HfTi3Zn2 (space group P4mm), fixed HfTi3Cu2 cell by DFT (PBEsol) → ρ × λ parallel to the c axis 17.13 10⁻¹⁶ Ω m²
WPd2In (space group P4/mmm) by DFT (r2SCAN) → ρ × λ parallel to the c axis 10.51 10⁻¹⁶ Ω m²
AgNi2InSb (space group P3m1) by DFT (r2SCAN) → ρ × λ parallel to the c axis 25.06 10⁻¹⁶ Ω m²
TiVC (space group P4/nmm), fixed TiVN cell by DFT (PBEsol) → ρ × λ parallel to the c axis 10.41 10⁻¹⁶ Ω m²
Sc2RuNi (space group P4/mmm) by DFT (PBEsol) → ρ × λ parallel to the c axis 12.74 10⁻¹⁶ Ω m², ν_H 0.297, longitudinal sound speed in the polycrystalline material 5.756 km s⁻¹, isotropic aggregate V_S 3.091 km s⁻¹, Debye temperature derived from elastic moduli 411.6 K
Zr2Zn2GaGe (space group P-6m2) by DFT (PBEsol) → ρ × λ parallel to the c axis 10.04 10⁻¹⁶ Ω m²
HfCuGe (space group P-6m2), fixed HfCuSn cell by DFT (PBEsol) → ρ × λ parallel to the c axis 25.32 10⁻¹⁶ Ω m²
PtPdNi2Si2 (space group P4mm) by DFT (r2SCAN) → ρ × λ parallel to the c axis 35.16 10⁻¹⁶ Ω m²
CaRhGeSi2 (space group I4mm), fixed SrRhGeSi2 cell by DFT (PBEsol) → ρ × λ parallel to the c axis 15.04 10⁻¹⁶ Ω m²
Ba2Zn2SiGa (space group P-6m2) by DFT (r2SCAN) → ρ × λ parallel to the c axis 316.0 10⁻¹⁶ Ω m²
CaCuGa2Ge (space group I4mm) by DFT (PBEsol) → ρ × λ parallel to the c axis 54.53 10⁻¹⁶ Ω m²
SrPtGe3 (space group I4mm) by DFT (PBEsol) → ρ × λ parallel to the c axis 20.66 10⁻¹⁶ Ω m²
Mo4VRu (space group P4/mmm), fixed Nb4VRu cell by DFT (r2SCAN) → ρ × λ parallel to the c axis 17.32 10⁻¹⁶ Ω m²
AlLaPt (space group P4/nmm) by DFT (r2SCAN) → ρ × λ parallel to the c axis 26.18 10⁻¹⁶ Ω m²
MoCuPt (space group I4mm) by DFT (r2SCAN) → ρ × λ parallel to the c axis 15.87 10⁻¹⁶ Ω m²
LaV2Si2C (space group P4/mmm), on the lattice of LaMo2Si2C by DFT (r2SCAN) → ρ × λ parallel to the c axis 31.66 10⁻¹⁶ Ω m²
Ti3Pt2Ga (space group P4/mmm) by DFT (r2SCAN) → ρ × λ parallel to the c axis 9.906 10⁻¹⁶ Ω m²
Zn4Si (space group I-42m), fixed Au4Si cell by DFT (r2SCAN) → ρ × λ parallel to the c axis 7.818 10⁻¹⁶ Ω m²
D022 TaAl3 (space group I4/mmm) by DFT (r2SCAN) → ρ × λ parallel to the c axis 46.17 10⁻¹⁶ Ω m², mean Fermi velocity ⟨v_F⟩ 3.336 10⁵ m/s
TaNbW2C2 (space group P3m1) by DFT (r2SCAN) → ρ × λ parallel to the c axis 9.955 10⁻¹⁶ Ω m²
GaAlNAs (space group P3m1) by r²SCAN+D3(BJ)-ATM → ρ × λ parallel to the c axis 102.9 10⁻¹⁶ Ω m²
LaZr2Ga2 (space group I4/mmm) by DFT (r2SCAN) → ρ × λ parallel to the c axis 9.922 10⁻¹⁶ Ω m²
TiNi3In2 (space group P4/mmm) by DFT (r2SCAN) → ρ × λ parallel to the c axis 57.81 10⁻¹⁶ Ω m²
Nb2MoAu2 (space group I4/mmm) by DFT (r2SCAN) → ρ × λ parallel to the c axis 13.11 10⁻¹⁶ Ω m²
BaAu3B2 (space group P6/mmm) by DFT (r2SCAN) → ρ × λ parallel to the c axis 10.39 10⁻¹⁶ Ω m²
MgZrCu (space group P4/nmm) by DFT (r2SCAN) → ρ × λ parallel to the c axis 19.09 10⁻¹⁶ Ω m²
Sc2ZrAlC (space group P4/mmm) by DFT (r2SCAN) → ρ × λ parallel to the c axis 16.33 10⁻¹⁶ Ω m²
ZrNbW2Ge2 (space group P4mm), on the lattice of ZrNbV2Ge2 by DFT (r2SCAN) → ρ × λ parallel to the c axis 20.71 10⁻¹⁶ Ω m²
SrLiCu2 (space group R-3m) by DFT (r2SCAN) → ρ × λ parallel to the c axis 25.81 10⁻¹⁶ Ω m²
SrPtPdGa2 (space group I-4m2) by DFT (r2SCAN) → ρ × λ parallel to the c axis 17.09 10⁻¹⁶ Ω m²
Sc2S (space group P4/nmm) by DFT (r2SCAN) → ρ × λ parallel to the c axis 21.23 10⁻¹⁶ Ω m²
TiZn2 (space group P-3m1), fixed ScZn2 cell by DFT (r2SCAN) → ρ × λ parallel to the c axis 21.01 10⁻¹⁶ Ω m²